Q: What does r2SCAN+D3(BJ) give for C6Cl4O2 (P21/c) (remark: doubtful)?
A: The directional harmonic mean hole mass ⟨1/mh*⟩⁻¹ is 2.663 mₑ.